Compound  Case  Theory  Remark  Result
one zirconium atom on an unsupported 1H-MoSe2 monolayer with two neighbouring columns of selenium removed  adsorption geometry, 77-atom sheet under periodic boundary conditions  r2SCAN+rVV10  -  highest filled level relative to the vacuum (on the atom's side) -5.03 eV; lowest empty level relative to the vacuum (on the atom's side) -4.60 eV
a Ga vacancy near the interface of amorphous Al2O3 on β-Ga2O3(-201)  2.3 Å into the β-Ga2O3 from interface 1  DFT (r2SCAN)  one site in one model; includes a wider rearrangement of the stack; the same calculation in HSE06 missed its lab check  transition level above valence band of β-Ga2O3 (+2/+1) 0.53 eV; transition level above valence band of β-Ga2O3 (+2/-1) 0.46 eV; transition level above valence band of β-Ga2O3 (+1/-1) 0.43 eV
amorphous In-Ga-Zn oxide (In:Ga:Zn = 3:2:1)  In atom (bonded to 5 O; 3.69 Å from the defect) at an O vacancy holding two H (charge +2; as one H on metal and a hydroxyl; the missing O was bonded to 3 In and 1 Ga; nearest metals In at 2.1 Å, In at 2.2 Å, Ga at 2.4 Å, In at 2.4 Å and Ga at 3.7 Å)  DFT (r2SCAN)  not checked against measurements; a learned potential made the glass; without the cell's charged background, about 0.2 eV higher per unit of positive charge; with the core hole its sign may differ  initial-state In 1s binding-energy shift (relative to its element's mean in the defect-free film) 0.38 eV; initial-state In 1s binding-energy shift (relative to the same atom without the defect) 0.12 eV
single Pt adatom at a densely packed step edge of V(110)  -  transition-state theory on r2SCAN+rVV10 with PBEsol's prefactor  this method missed its lab check on barriers  rate per path of descending the step by a hop (25 °C) 2.2e-13 s⁻¹; rate per path of descending the step by a hop (100 °C) 2.2e-08 s⁻¹; rate per path of descending the step by a hop (250 °C) 0.010 s⁻¹; rate per path of descending the step by a hop (400 °C) 15 s⁻¹